{"compound": "O4 Pm2 Se1 Si1", "space_group": "Pbcm, No. 57", "method": "r²SCAN", "volume [Å³/atom]": 15.1}